{"compound": "amorphous gallium zinc oxide with an atomic Ga:Zn ratio of 1:2", "system": "Zn atom (bonded to 4 O at 1.94 to 2.00 Å), defect-free, melt-quenched sample 2", "method": "LAK on r2SCAN geometries", "remark": "such values missed their lab check; a learned potential made the glass", "quadrupole coupling C_Q of ⁶⁷Zn [MHz]": 13.3}
{"compound": "Si2 adsorbed on Ir(211)", "method": "r2SCAN+rVV10//rev-vdW-DF2", "remark": "the same calculation in rev-vdW-DF2 missed its lab check; some starts fell apart, so it may be short-lived", "formation energy (against SiH4(g) and H2(g)) [eV]": -3.85}
{"compound": "scission of SiICH2CHCH2* into SiCH2CHCH2* and I* on the (011) face of PtSi terminated by Si (axes b < a < c)", "method": "optB88-vdW//rev-vdW-DF2", "remark": "the same calculation in rev-vdW-DF2 missed its lab check", "activation barrier from the adsorbed reactant [eV]": 0.46}
{"compound": "hydroxylated m-ZrO2(001), OH_br density = 7.5 nm⁻² (br = bridging)", "system": "reaction O-H* + AlMe2Cl → O-AlMeCl* + CH4 (first ligand exchange), cell cross-section 1.07 nm² parallel to the surface", "method": "ωB97M-V//r2SCAN+rVV10", "remark": "r2SCAN+rVV10 missed its lab check on barriers", "activation barrier (from the adsorbed state) [eV]": 0.90, "transition-state energy (relative to the separated reactants) [eV]": -1.37, "reverse barrier (from the adsorbed products) [eV]": 1.08}
{"compound": "isolated neutral Be–Pt atom pair", "system": "lowest electronic state obtained, classical binary collision, repulsive part of the potential only, energy in the centre-of-mass frame", "method": "scalar-relativistic r2SCAN", "remark": "not checked against measurements", "momentum-transfer cross section (at 100 eV) [Å²]": 2.40, "momentum-transfer cross section (at 300 eV) [Å²]": 1.37, "momentum-transfer cross section (at 1000 eV) [Å²]": 0.645, "momentum-transfer cross section (at 3000 eV) [Å²]": 0.286}
{"compound": "alpha-quartz SiO2", "space_group": "P3221", "system": "Pb on Si's site, net spin 1 μB at charge -1 and 0 μB at charge -2", "method": "DFT-HSE06", "remark": "one vibration describes it poorly; such barriers missed their lab check, and real ones can be far lower", "Marcus capture barrier (hole capture at charge -2) [eV]": 1.35}
{"compound": "cyclo[C(CH2CH3)(O)CCCCH] adsorbed on Ru(10-15)", "method": "rev-vdW-DF2", "shortest bond from adsorbate O to surface Ru [Å]": 2.05, "shortest bond from adsorbate C to surface Ru [Å]": 2.07, "longest C-C bond length within the adsorbate [Å]": 1.54, "C-O bond length within the adsorbate [Å]": 1.49}
{"compound": "the reaction Al(CH3CH(CH2)CH3)3F* → Al(CH3CH(CH2)CH3)2F* + CH3CH(CH2)CH3* on Al-terminated Al3Ta(110)", "method": "RPBE//rev-vdW-DF2", "remark": "this method puts whole depositions too far uphill", "reaction energy (each species adsorbed separately) [eV]": -0.36}
{"compound": "GaN (P63mc) with Mg on 1.39% of the Ga sites (6.1×10²⁰ cm⁻³)", "system": "periodic array of neutral dopants, at the undoped r2SCAN lattice, no spin-orbit coupling", "method": "LAK on r2SCAN geometries", "remark": "the same calculation in HSE06 missed its lab check", "rise of the absorption edge (undoped host with as many holes in rigid bands) [eV]": 0.170, "optical effective mass (undoped host with as many holes in rigid bands) [m_e]": 1.49, "unscreened plasma energy (undoped host with as many holes in rigid bands) [eV]": 0.751}
{"compound": "bare Cu(111) surface", "system": "reaction HfCp(NMe2)3 → C11H22HfN3* + H* (by C-H scission; HfCp(NMe2)3 = (cyclopentadienyl)tris(dimethylamido)hafnium) at a full inhibitor layer of butyl(dimethylamino)dimethylsilane (bound by SiMe2(nBu)(NMe2) → SiC8H20N* + ½ H2; 1.3 per nm²), in-plane cell area 1.48 nm², pressure of the gas 10 Pa", "method": "transition-state theory on r2SCAN+rVV10", "remark": "not checked against measurements; a product has no bond to the surface, and might desorb; assumes that the H is carried off; with estimated vibrations", "log10 of the net rate per site in s⁻¹, ignoring competing reactions (150 °C)": -5.5, "log10 of the net rate per site in s⁻¹, ignoring competing reactions (250 °C)": -5.0, "log10 of the net rate per site in s⁻¹, ignoring competing reactions (350 °C)": -4.6}
{"compound": "the gas-phase dissociative electron attachment e⁻ + AlH2(OSiMe3) → AlH2⁻ + OSiMe3", "method": "CCSD(T)//ωB97X-D3(BJ)", "remark": "not checked against measurements", "thermochemical threshold energy at 0 K [eV]": 4.78}
{"compound": "sinoite (Si2N2O)", "system": "B at the Si position neighboring an interstitial H atom (B(Si)–H(i)), lowest-energy configuration for each charge state", "method": "DD-r2SCAN", "remark": "not checked against measurements", "relaxation volume (charge 0) [Å³]": -2.9, "slope of the formation energy with tensile biaxial strain in the (001) plane (charge 0) [meV/%]": -38, "slope of the formation energy with tensile strain under uniaxial stress along [100] (charge 0) [meV/%]": -76}